At the LAK level, tetragonal BaSrHfSnO6 (P4/n) (remark: doubtful: it includes the strain energy of another functional's geometry) shows an energy relative to the ordered I-4 structure of -3.058 meV per atom.

At the AM05 level, orthorhombic GaAl2BN4 (Ama2) (remark: doubtful: it includes the strain energy of another functional's geometry) shows an energy relative to the ordered I-4 structure of 2.589 meV per atom.

At the DFT (PBE) level, orthorhombic HgGa2S4 (Aem2) (remark: doubtful: it includes the strain energy of another functional's geometry) shows an energy relative to the ordered I-4 structure of 20.75 meV per atom.

According to DFT (PBEsol), LaBiScAlO6 (P4/n) has an energy relative to the ordered I-4 structure of 3.826 meV per atom.

According to r2SCAN meta-GGA, orthorhombic Ag2GaAlS4 (Aem2) (remark: doubtful: it includes the strain energy of another functional's geometry) has an energy relative to the ordered I-4 structure of 67.33 meV per atom.

According to rSCAN, orthorhombic In4PAsSb2 (Aem2) (remark: doubtful: it includes the strain energy of another functional's geometry) has an energy relative to the ordered I-4 structure of 1.312 meV per atom.

At the GFN1-xTB (tight binding) level, orthorhombic Sn2Ge5Si (Aem2) shows an energy relative to the ordered I-4 structure of 9.068 meV per atom.

According to HSE06 hybrid DFT, orthorhombic AgCuIn2Se4 (Fmm2) (remark: doubtful: it includes the strain energy of another functional's geometry) has an energy relative to the ordered I-4 structure of 2.349 meV per atom.

At the HSEsol level, orthorhombic In2YAlN4 (Ama2) (remark: doubtful: it includes the strain energy of another functional's geometry) shows an energy relative to the ordered I-4 structure of 15.11 meV per atom.

According to r2SCAN0, tetragonal BaSrTiSnO6 (P4/nmm) (remark: doubtful: it includes the strain energy of another functional's geometry) has an energy relative to the ordered I-4 structure of -8.197 meV per atom.

According to PET-MAD-S 1.6 (machine-learned potential), Ag2PbGeS4 (Fmm2) has an energy relative to the ordered I-4 structure of -46.04 meV per atom.

According to r2SCAN+D3(BJ), triclinic Ag2ZnSiSe4 (P1) (remark: doubtful: it includes the strain energy of another functional's geometry) has an energy relative to the ordered I-4 structure of 38.75 meV per atom.

According to vdW-DF, tetragonal Be2SnSiN4 (I-42m) (remark: doubtful: it includes the strain energy of another functional's geometry) has an energy relative to the ordered I-4 structure of -21.20 meV per atom.

According to DFT (PBEsol), orthorhombic ZnIn2Se4 (Aem2) has an energy relative to the ordered I-4 structure of 9.229 meV per atom.

According to DFT (PBE), orthorhombic ZnGa2Te4 (Fmm2) has an energy relative to the ordered I-4 structure of 7.381 meV per atom.

According to GFN1-xTB (tight binding), In2GaAlN4 (Ama2) has an energy relative to the ordered I-4 structure of 24.36 meV per atom.

At the r2SCAN meta-GGA level, orthorhombic ZnIn2S4 (Fmm2) shows an energy relative to the ordered I-4 structure of -1.738 meV per atom.

At the DFT-LDA level, orthorhombic HgIn2Te4 (Ama2) shows an energy relative to the ordered I-4 structure of 14.82 meV per atom.

According to PET-OMAD-S (machine-learned potential), orthorhombic ZnAl2Se4 (Ama2) has an energy relative to the ordered I-4 structure of 18.25 meV per atom.

At the DFT (PBE) level, Zn4SSe2Te (Fmm2) shows an energy relative to the ordered I-4 structure of -6.204 meV per atom.

At the DFT (PBEsol) level, Ag2CdGeSe4 (Fmm2) shows an energy relative to the ordered I-4 structure of 8.104 meV per atom.

According to TPSS, orthorhombic ScInAl2N4 (Aem2) (remark: doubtful: it includes the strain energy of another functional's geometry) has an energy relative to the ordered I-4 structure of 5.205 meV per atom.

According to TPSS, orthorhombic CdIn2S4 (Ama2) (remark: doubtful: it includes the strain energy of another functional's geometry) has an energy relative to the ordered I-4 structure of 18.17 meV per atom.

At the DFT (PBEsol) level, orthorhombic Ag2ZnSnTe4 (Fmm2) shows an energy relative to the ordered I-4 structure of 16.99 meV per atom.

According to DFT-LDA, orthorhombic CdZnSn2Sb4 (Fmm2) (remark: doubtful: it includes the strain energy of another functional's geometry) has an energy relative to the ordered I-4 structure of 3.334 meV per atom.

At the MS2 level, triclinic WZrS4 (P1) (remark: doubtful: it includes the strain energy of another functional's geometry) shows an energy relative to the ordered I-4 structure of -73.13 meV per atom.

At the DFT (PBEsol) level, orthorhombic Ga4NPAs2 (Aem2) shows an energy relative to the ordered I-4 structure of 0.140 meV per atom.

At the r2SCAN meta-GGA level, SrCaZrTiO6 (P-421m) shows an energy relative to the ordered I-4 structure of 4.324 meV per atom.

According to SevenNet-l3i5 (machine-learned potential), tetragonal LiMnPO4 (P-42c) has an energy relative to the ordered I-4 structure of 4.183 meV per atom.

According to PET-OMat-S (machine-learned potential), LiCuGa2S4 (Ama2) has an energy relative to the ordered I-4 structure of 53.84 meV per atom.

At the SevenNet-0 (machine-learned potential) level, orthorhombic MgAg2SiTe4 (Fmm2) shows an energy relative to the ordered I-4 structure of 5.358 meV per atom.